First-principles data

Task: estimate the optB88-vdW//rev-vdW-DF2 result for the reaction IrCl(CO)3* → IrCl(CO)2* + CO* on Si-terminated IrSi(011) (axes b < a < c) precovered with 7.6 I per nm² (1.57 nm² cell) (remark: the same calculation in rev-vdW-DF2 missed its lab check on clean surfaces' barriers; no saddle was found on the path; it binds differently on the clean surface).
Answer: change in peak energy of the proposed reaction pathway from the clean surface, both referenced to the gas phase 2.77 eV

Q: What does PBEsol ΔSCF on r2SCAN+rVV10 geometries give for a surface O atom (bonded to Ge, and to Al of the adsorbate; 0.1 Å above the adsorbate-free surface's top heavy atom) beside the adsorbed product of the step O-H* + AlCl3 → O-AlCl2* + HCl on (2×1)-reconstructed Ge(100) surface with one Ge–OH and one Ge–H per dimer, all Ge–OH on the same side of the row (adsorbate coverage of 0.78 per nm²) (remark: its lab check passed, but had no case like this; the product may have lower forms)?
A: The binding energy Eb of the oxygen 1s level with respect to the vacuum level of the surface without adsorbates (calibrated to one measured line) is 534.74 eV.

Q: What does r²SCAN give for migration of the He interstitial in Ta (tantalum) (#136) (rate-limiting transition state for 3D diffusion, He adjacent to 3 Ta)?
A: The minimum He-Ta distance is 1.86 Å, the shortest distance from He to any Ta site of the undistorted host lattice is 1.66 Å and the He jump distance is 1.56 Å.

Task: estimate the ωB97M-V/SMD//B3LYP-D4 result for the intermediate state in Ge-O bond cleavage by HF2⁻(aq) in GeO2 represented by the cluster Ge(OH)3-OGe(OH)3 (2 further explicit waters, etchant at 1 mol/L, associative path; at this point: adduct).
Answer: WBI(Ge–O_leaving) 0.55, IAO charge on the central Ge atom 1.76 e, IAO partial charge of the leaving oxygen atom -0.95 e and Wiberg bond index (WBI) for the new Ge-F bond 0.48

Task: estimate the RPBE result for Si dangling bond back-bonded to two Si and one O near the SiO2/Si(001) interface (1.2 Å into the Si from interface 1, total charge 0, reaction: Si-H + NH3 → Si-NH2 + H2) (remark: one path at one site in one model; not checked against measurements).
Answer: barrier for the forward reaction 1.01 eV, barrier height for the reverse reaction 0.83 eV and energy difference between final and initial states, E_f − Ei 0.18 eV

Task: estimate the r²SCAN result for Cu on Si's site in ZrSiO4 (I41/amd) (remark: this charge state isn't settled).
Answer: nearest-neighbour Cu–O distance, charge state +1 1.77 Å and Δr(Cu) from the lattice site, q = +1 0.00 Å

Task: estimate the r2SCAN on HSE06 geometries result for H in an interstitial position next to Ca on the Ga site (H_i–Ca_Ga) in beta-gallium oxide (#12) (charge +1, spin 1/2, on the Ga site with 6 O at a mean 2.00 Å, about C1 symmetry, nucleus: Ga with 4 O at 1.80 to 1.90 Å, 1.9 Å from the atom with the most spin).
Answer: nuclear quadrupole coupling constant (NQCC) of gallium-69 31.0 MHz and site spin magnetisation (Voronoi-cell integration) -0.005 electrons

Q: What does HSE give for Pt on Zn's site in wurtzite ZnO (P63mc) (charge -1, spin 1/2, about Cs symmetry, nucleus: O with 4 Zn at 1.96 to 1.99 Å, 3.09 Å from the atom with the most spin)?
A: The a_iso(¹⁷O) is -47.3 MHz, the anisotropic ¹⁷O hyperfine coupling constant b (A∥ = a + 2b) is -6.75 MHz, the CQ(¹⁷O) is 0.49 MHz, the η_EFG is 0.21, the site spin magnetisation (Voronoi-cell integration) is 0.049 electrons and the integrated s spin density inside the atomic PAW sphere is 0.006 electrons.

Q: What does r²SCAN give for an O atom (bonded to 3 Ga; 3.35 Å from the defect) at an O vacancy (charge 0; the missing O was bonded to 3 Ga; nearest metals Ga at 1.5 Å, Ga at 1.7 Å, Ga at 2.4 Å, Ga at 3.1 Å and Ga at 3.4 Å) in amorphous gallium zinc oxide with an atomic Ga:Zn ratio of 5:1 (remark: such values missed their lab check; a learned potential made the glass)?
A: The ¹⁷O quadrupolar coupling constant C_Q is 5.84 MHz and the quadrupolar asymmetry is 0.51.

Task: estimate the r2SCAN on HSE06 geometries result for the N self-interstitial next to Ge on the Al site (N_i–Ge_Al) in AlN (aluminum nitride) (charge +1, spin 1/2, about Cs symmetry, nucleus: N with 1 N at 1.34 Å and 3 Al at 1.85 to 2.22 Å, part of the defect, 1.34 Å from the atom with the most spin) (remark: in a test radical the isotropic part was over 25% off the all-electron value).
Answer: a_iso(¹⁴N) 13.6 MHz and ¹⁴N dipolar HFCC A_dip (A∥ = A_iso + 2A_dip) 16.0 MHz

Q: What does RPBE on r2SCAN geometries give for Fe on the Al site (FeAl) in Al3 Ru2 (#139) (most stable of the symmetry-inequivalent sites) (remark: not checked against measurements)?
A: The dissolution energy of Fe with elemental bulk Fe and Al as reference states is 1.43 eV.

Q: What does RPBE on r2SCAN geometries give for Zn on Ta's site in amorphous TaB2 (mean over sites) (remark: not checked against measurements; a learned potential made the glass; only 2 sites gave a value; sites were chosen for an easy hop of the host's atom)?
A: The impurity–vacancy binding energy with a neighboring V_Ta (positive values mean attraction) is 0.17 eV.